rock-salt TaC [Fm-3m], -1.6% biaxial strain in the (001) plane by DFT-PBE => frequency of the lowest Γ-point optical mode (negative values denote imaginary frequencies) 508.4 1/cm
orthorhombic Al2 Ge2 K1 La1 [Pmm2, orthorhombic] by DFT-r2SCAN => electronic density of states near the Fermi level (within about 0.2 eV) 0.381 states/eV per atom
antiperovskite Cr3GaN, -1.2% (001) biaxial strain by DFT-PBE => frequency of the lowest Γ-point optical mode (negative values denote imaginary frequencies) 97.09 1/cm
tetragonal Hf1 O4 Zr1 [P-4m2, tetragonal], under 3 GPa pressure by GW (G0W0@PBE) => computed VBM–CBM gap 5.95 eV